GGA-PBE run on Ag1 Hg1 O1 (P4/mmm) finished: elastic constant C44 = -1.63 GPa